crystal; space group; system; functional; remark; result
Ge1 Sb3 Zr5; #193; r2SCAN lattice parameters and atomic positions; PBEsol; -; "ballistic-limit conductance per cross-sectional area, current crossing the (0001) plane 0.346 ×10¹⁵ S/m²; ballistic-limit conductance per cross-sectional area, current crossing the (101̄0) plane 0.248 ×10¹⁵ S/m²; ballistic-limit conductance per cross-sectional area, current crossing the (112̄0) plane 0.250 ×10¹⁵ S/m²; ballistic-limit conductance per cross-sectional area, current crossing the (101̄1) plane 0.313 ×10¹⁵ S/m²"
Li2 Pt1; #191; r2SCAN lattice parameters and atomic positions; PBEsol; the lattice has imaginary phonons at 295 K in one or more functionals; "ballistic-limit conductance per cross-sectional area, current crossing the (0001) plane 0.873 ×10¹⁵ S/m²; ballistic-limit conductance per cross-sectional area, current crossing the (101̄0) plane 0.330 ×10¹⁵ S/m²; ballistic-limit conductance per cross-sectional area, current crossing the (112̄0) plane 0.322 ×10¹⁵ S/m²; ballistic-limit conductance per cross-sectional area, current crossing the (101̄1) plane 0.727 ×10¹⁵ S/m²"
Cu4 Na1 S4; #164; r2SCAN lattice parameters and atomic positions; r2SCAN; -; "ballistic-limit conductance per cross-sectional area, current crossing the (0001) plane 0.0215 ×10¹⁵ S/m²; ballistic-limit conductance per cross-sectional area, current crossing the (101̄0) plane 0.341 ×10¹⁵ S/m²; ballistic-limit conductance per cross-sectional area, current crossing the (112̄0) plane 0.342 ×10¹⁵ S/m²; ballistic-limit conductance per cross-sectional area, current crossing the (101̄1) plane 0.330 ×10¹⁵ S/m²"
Al6Re; Cmcm; -; LAK; not checked against measurements; "ballistic-limit conductance per cross-sectional area, current crossing the (001) plane 0.318 ×10¹⁵ S/m²; ballistic-limit conductance per cross-sectional area, current crossing the (100) plane 0.189 ×10¹⁵ S/m²; ballistic-limit conductance per cross-sectional area, current crossing the (010) plane 0.281 ×10¹⁵ S/m²; ballistic-limit conductance per cross-sectional area, current crossing the (110) plane 0.237 ×10¹⁵ S/m²; ballistic-limit conductance per cross-sectional area, current crossing the (101) plane 0.243 ×10¹⁵ S/m²; ballistic-limit conductance per cross-sectional area, current crossing the (011) plane 0.283 ×10¹⁵ S/m²"
Bi1 Cu1; #51; relaxed using the r2SCAN functional, b the shortest axis and c the longest; PBEsol; without dispersion, so weakly bound layers or chains may lie too far apart; "ballistic-limit conductance per cross-sectional area, current crossing the (001) plane 0.139 ×10¹⁵ S/m²; ballistic-limit conductance per cross-sectional area, current crossing the (100) plane 0.527 ×10¹⁵ S/m²; ballistic-limit conductance per cross-sectional area, current crossing the (010) plane 0.417 ×10¹⁵ S/m²; ballistic-limit conductance per cross-sectional area, current crossing the (110) plane 0.468 ×10¹⁵ S/m²; ballistic-limit conductance per cross-sectional area, current crossing the (101) plane 0.460 ×10¹⁵ S/m²; ballistic-limit conductance per cross-sectional area, current crossing the (011) plane 0.385 ×10¹⁵ S/m²"
CaCu5-type SrCu₅; #191; -; HSE06; not checked against measurements; "ballistic-limit conductance per cross-sectional area, current crossing the (0001) plane 0.872 ×10¹⁵ S/m²; ballistic-limit conductance per cross-sectional area, current crossing the (101̄0) plane 0.557 ×10¹⁵ S/m²; ballistic-limit conductance per cross-sectional area, current crossing the (112̄0) plane 0.580 ×10¹⁵ S/m²; ballistic-limit conductance per cross-sectional area, current crossing the (101̄1) plane 0.793 ×10¹⁵ S/m²; orientation-averaged ballistic conductance per unit area 0.697 ×10¹⁵ S/m²"
B2 Ir3 Lu1; #191; -; r2SCAN; "not checked against measurements; the lattice has imaginary phonons at 295 K in one or more functionals"; "ballistic-limit conductance per cross-sectional area, current crossing the (0001) plane 0.663 ×10¹⁵ S/m²; ballistic-limit conductance per cross-sectional area, current crossing the (101̄0) plane 0.341 ×10¹⁵ S/m²; ballistic-limit conductance per cross-sectional area, current crossing the (112̄0) plane 0.343 ×10¹⁵ S/m²; ballistic-limit conductance per cross-sectional area, current crossing the (101̄1) plane 0.605 ×10¹⁵ S/m²; orientation-averaged ballistic conductance per unit area 0.480 ×10¹⁵ S/m²"
Ca1 Ni2 Si2; #139; -; PBEsol; not checked against measurements; "ballistic-limit conductance per cross-sectional area, current crossing the (001) plane 0.654 ×10¹⁵ S/m²; ballistic-limit conductance per cross-sectional area, current crossing the (100) plane 0.838 ×10¹⁵ S/m²; ballistic-limit conductance per cross-sectional area, current crossing the (110) plane 0.805 ×10¹⁵ S/m²; ballistic-limit conductance per cross-sectional area, current crossing the (101) plane 0.836 ×10¹⁵ S/m²; ballistic-limit conductance per cross-sectional area, current crossing the (111) plane 0.817 ×10¹⁵ S/m²; orientation-averaged ballistic conductance per unit area 0.803 ×10¹⁵ S/m²"
As4 Rh6 Sr1; #187; r2SCAN lattice parameters and atomic positions; HSE06; -; "ballistic-limit conductance per cross-sectional area, current crossing the (0001) plane 0.414 ×10¹⁵ S/m²; ballistic-limit conductance per cross-sectional area, current crossing the (101̄0) plane 0.380 ×10¹⁵ S/m²; ballistic-limit conductance per cross-sectional area, current crossing the (112̄0) plane 0.389 ×10¹⁵ S/m²; ballistic-limit conductance per cross-sectional area, current crossing the (101̄1) plane 0.397 ×10¹⁵ S/m²"
F1 K1 Nb4 O5; #123; r2SCAN lattice parameters and atomic positions; HSE06; -; "ballistic-limit conductance per cross-sectional area, current crossing the (001) plane 0.0538 ×10¹⁵ S/m²; ballistic-limit conductance per cross-sectional area, current crossing the (100) plane 0.249 ×10¹⁵ S/m²; ballistic-limit conductance per cross-sectional area, current crossing the (110) plane 0.215 ×10¹⁵ S/m²; ballistic-limit conductance per cross-sectional area, current crossing the (101) plane 0.223 ×10¹⁵ S/m²; ballistic-limit conductance per cross-sectional area, current crossing the (111) plane 0.205 ×10¹⁵ S/m²"
Al1 Au2 Hf1; #225; r2SCAN lattice parameters and atomic positions; HSE06; the lattice has imaginary phonons at 295 K in one or more functionals; "ballistic-limit conductance per cross-sectional area, current crossing the (001) plane 0.518 ×10¹⁵ S/m²; ballistic-limit conductance per cross-sectional area, current crossing the (110) plane 0.547 ×10¹⁵ S/m²; ballistic-limit conductance per cross-sectional area, current crossing the (111) plane 0.586 ×10¹⁵ S/m²"
Ga1 Hf1; #57; crystal structure from r²SCAN, lattice constants ordered c < b < a; HSE06; -; ballistic-limit conductance per cross-sectional area, current crossing the (111) plane 0.282 ×10¹⁵ S/m²
TiNiSi-type LaPtSn; Pnma; r2SCAN structure, axes b < a < c; HSE06; -; "ballistic-limit conductance per cross-sectional area, current crossing the (001) plane 0.275 ×10¹⁵ S/m²; ballistic-limit conductance per cross-sectional area, current crossing the (100) plane 0.269 ×10¹⁵ S/m²; ballistic-limit conductance per cross-sectional area, current crossing the (010) plane 0.484 ×10¹⁵ S/m²; ballistic-limit conductance per cross-sectional area, current crossing the (110) plane 0.430 ×10¹⁵ S/m²; ballistic-limit conductance per cross-sectional area, current crossing the (101) plane 0.279 ×10¹⁵ S/m²; ballistic-limit conductance per cross-sectional area, current crossing the (011) plane 0.449 ×10¹⁵ S/m²"
CaPtGe2; Immm; r2SCAN structure, axes a < b < c; r²SCAN with spin–orbit coupling; -; ballistic-limit conductance per cross-sectional area, current crossing the (111) plane 0.389 ×10¹⁵ S/m²
SrPb3; Pm-3m; r2SCAN structure; LAK; the lattice has imaginary phonons at 295 K in one or more functionals; "ballistic-limit conductance per cross-sectional area, current crossing the (001) plane 0.269 ×10¹⁵ S/m²; ballistic-limit conductance per cross-sectional area, current crossing the (110) plane 0.282 ×10¹⁵ S/m²; ballistic-limit conductance per cross-sectional area, current crossing the (111) plane 0.281 ×10¹⁵ S/m²"
S2 Ta3; #39; crystal structure from r2SCAN, cell edges c, a, b in order of increasing length; r2SCAN; its Fermi surface is small, so slight doping could change this greatly; "ballistic-limit conductance per cross-sectional area, current crossing the (001) plane 0.0301 ×10¹⁵ S/m²; ballistic-limit conductance per cross-sectional area, current crossing the (100) plane 0.0326 ×10¹⁵ S/m²; ballistic-limit conductance per cross-sectional area, current crossing the (010) plane 0.0109 ×10¹⁵ S/m²; ballistic-limit conductance per cross-sectional area, current crossing the (110) plane 0.0303 ×10¹⁵ S/m²; ballistic-limit conductance per cross-sectional area, current crossing the (101) plane 0.0328 ×10¹⁵ S/m²; ballistic-limit conductance per cross-sectional area, current crossing the (011) plane 0.0291 ×10¹⁵ S/m²"